Computed values

When Ca3Al2P4 [C2/c] (carriers: electrons) is calculated with HSE06 hybrid DFT, the smallest HSE06 direct gap between the first and second conduction bands near the band edge (up to 5 eV) is 0.17 eV.